DFT results

The reaction 2 N(surface) + 3/2 O2(g) → 3 O(surface) + N2(g) on initially bare GaN(10-10), after replacing 2 N by 3 O at 4.1 places per nm² (0.99 nm^2 surface supercell) was studied in HSE06//r²SCAN+rVV10 (remark: not checked against measurements), where its mean reaction energy (from zero up to this coverage) equals -8.32 eV. The reaction 1/2 F2(g) → F(surface) on F adsorbed on clean Rh(100), coverage 20.9 nm⁻² (1.15 nm^2 surface supercell) was studied in rev-vdW-DF2//r²SCAN+rVV10 (remark: r2SCAN+rVV10 missed its lab check; a rebuilt layer, which a real surface needn't reach; its electronic state is in doubt; r2SCAN+rVV10's magnetism here may be an artefact), where its mean reaction energy (from zero up to this coverage) equals -2.26 eV and its mean reaction energy (from 13.9 per nm² up to this coverage) equals -1.81 eV. The reaction H2O(g) → O(surface) + H2(g) on Ge(111) with 1 ML on-top Cl (one per top Ge) and 2.4 O/nm² adsorbed (1.25 nm^2 surface supercell) was studied in HSE06//r²SCAN+rVV10 (remark: r2SCAN+rVV10 missed its lab check on metals; a rebuilt layer, which a real surface needn't reach), where its mean reaction energy (from zero up to this coverage) equals 0.91 eV. The reaction HF(g) → F(surface) + 1/2 H2(g) on clean (2×2) adatom-reconstructed Si(111) surface, with rest atoms, after uptake of 15.6 F atoms/nm² (1.53 nm^2 surface supercell) was studied in HSE06//r²SCAN+rVV10 (remark: r2SCAN+rVV10 missed its lab check on metals; a rebuilt layer, which a real surface needn't reach), where its mean reaction energy (from zero up to this coverage) equals -1.44 eV.